{"compound": "monoclinic Rb4IrO4", "space_group": "C2/m", "method": "vdW-DF-cx", "max. atomic spin moment ms [μB]": 1.541}
{"compound": "monoclinic C16H24F4CuN2", "space_group": "C2", "method": "r²SCAN+D3(BJ)", "max. atomic spin moment ms [μB]": 0.743}
{"compound": "tetragonal Hf3VRh4", "space_group": "I4/mmm", "system": "on the lattice of Nb3VRh4", "method": "PBEsol", "remark": "doubtful", "max. atomic spin moment ms [μB]": 0.696}
{"compound": "monoclinic potassium chromite (KCrO2)", "space_group": "C2/m", "method": "r²SCAN", "max. atomic spin moment ms [μB]": 2.830}
{"compound": "trigonal VSn2PtS8", "space_group": "P-3m1", "system": "spins ferromagnetic", "method": "rev-vdW-DF2", "max. atomic spin moment ms [μB]": 1.176}
{"compound": "stannite-type CuMn2InSe4", "space_group": "I-42m", "system": "+1% uniaxial strain along [110]", "method": "vdW-DF-C09", "max. atomic spin moment ms [μB]": 4.440}
{"compound": "Mg2MnSe3", "space_group": "Imm2", "system": "at 4 GPa", "method": "BEEF-vdW", "max. atomic spin moment ms [μB]": 4.235}
{"compound": "trigonal Ba2NiF6", "space_group": "P-3m1", "expt.": "Ba2NiF6 (tetragonal, I4/mmm): ordered moment = 1.9 μB (for Ni, 4.2 K)", "method": "HSE06", "max. atomic spin moment ms [μB]": 1.790}